{"formula": "InTe", "sg": "I4/mcm, tetragonal", "xc": "PBEsol", "shear modulus (Hill average) [GPa]": 16.85, "Young's modulus (Hill average) [GPa]": 41.62, "elastic constant C11 [GPa]": 40.27, "elastic constant C12 [GPa]": 11.62, "elastic constant C13 [GPa]": 19.89, "elastic constant C33 [GPa]": 62.00}
{"formula": "LuLaF6", "sg": "P2/m, monoclinic", "xc": "PET-MAD-S 1.6 (machine-learned potential)", "bulk modulus [GPa]": 74}
{"formula": "PdPt7GeSi7", "sg": "Pm, monoclinic", "case": "+1.5% [001] uniaxial strain", "xc": "r2SCAN", "calculated band gap [eV]": 0.00}
{"formula": "BeMgSe2", "sg": "P6_3mc, hexagonal", "xc": "PBE", "bulk modulus [GPa]": 55}
{"formula": "Al3Y2Sc3N8", "sg": "Cm, monoclinic", "xc": "MACE-MPA-0 (machine-learned potential)", "formation energy [eV/atom]": -1.45}
{"formula": "TaW2MoS8", "sg": "Pmm2", "xc": "PBE+D3(BJ)", "longest distance from W to its first shell of neighbours [Å]": 2.413}
{"formula": "Ag2S", "sg": "Cmcm, orthorhombic", "case": "+2.4% biaxial strain parallel to (100)", "xc": "PBEsol", "longest distance from Ag to its first shell of neighbours [Å]": 2.618, "strain normal to the (100) plane [%]": -1.700}
{"formula": "VCu2KSe4", "sg": "Ama2, orthorhombic", "case": "biaxially strained by -3% in the (100) plane, cell otherwise fixed", "xc": "MACE-MPA-0 (machine-learned potential)", "energy relative to the unstrained cell [meV/atom]": 8.391, "mean in-plane stress, positive in tension [GPa]": -1.863}